Formula & Symmetry & Method & Average volume per atom [Å^3/atom] \\
\hline
AgBa$_8$P$_5$ & No. 17 & r2SCAN & 34 \\